Compound  Symmetry  Method  Result  experiment
LiZnPSe4  I-4  PET-OMAD-S (machine-learned potential)  formation energy per atom -0.48 eV/atom  -
caesium oxide (Cs2O)  Fm-3m  PBEsol  lattice parameter along the a axis 7.082 Å; crystal density 5.270 g/cm3; mean nearest-neighbour distance 3.067 Å; mean bond length at the Cs site for 4-fold coordination 3.067 Å  Cs2O (R-3m): density = 4.65 g/cm³